We ran ωB97X-D3(BJ) on the bimolecular oxidative-addition reaction between Pt(CH3)2(g) and NH3(g) producing PtH(CH3)2(NH2)(g) and found that its Hirshfeld charge on the Pt in the first reactant is 0.17 e, its N-H distance (reacting bond in the second reactant) is 1.01 Å, its N-H Mayer bond order (reacting bond in the second reactant) is 1.00 and its Hirshfeld charge on the N in the second reactant is -0.33 e.
When the bimolecular oxidative-addition reaction between Pt(PF3)3(g) and H2O(g) producing PtH(OH)(PF3)3(g) is calculated with ωB97X-D3(BJ), the Hirshfeld charge on the Pt in the first reactant is -0.03 e, the O-H distance (reacting bond in the second reactant) is 0.96 Å, the O-H Mayer bond order (reacting bond in the second reactant) is 1.00 and the Hirshfeld charge on the O in the second reactant is -0.33 e.
We ran ωB97X-D3(BJ) on the bimolecular oxidative-addition reaction between PtCl2(CO)(g) and HCl(g) producing PtHCl3(CO)(g) and found that its Hirshfeld charge on the Pt in the first reactant is 0.41 e, its Cl-H distance (reacting bond in the second reactant) is 1.28 Å, its Cl-H Mayer bond order (reacting bond in the second reactant) is 0.99 and its Hirshfeld charge on the Cl in the second reactant is -0.13 e.
When the gas-phase oxidative addition PtCl2(CO) + Si2H6 → Pt(SiH3)2Cl2(CO) is calculated with ωB97X-D3(BJ), the Hirshfeld charge on the Pt in the first reactant is 0.41 e, the Si-Si distance (reacting bond in the second reactant) is 2.33 Å, the Si-Si Mayer bond order (reacting bond in the second reactant) is 0.95 and the Hirshfeld charge on the Si at the reaction site in the second reactant is 0.2 e.